Calculated properties

When Ca<sub>2</sub>LaInS<sub>4</sub> in P2/m, No. 10 (-2.4% (001) biaxial strain) is calculated with r²SCAN, the a-axis lattice constant is 6.960 Å, the cell length b is 4.060 Å, the lattice constant c is 7.438 Å, the D<sub>calc</sub> is 3.841 g/cm^3, the average distance from each atom to its closest neighbor is 2.858 Å and the minimum first-shell distance around In is 3.010 Å.